Computed values

We ran PET-MAD-S 1.6 (machine-learned potential) on Br3PbTl (Pnma, orthorhombic) and found that its volume per atom is 33.9 Å^3/atom. We ran optB88-vdW+SOC on Be5Fe (F-43m) (+3% uniaxial strain along [001], other dimensions held) and found that its net magnetization is 0.23 μ_B/atom.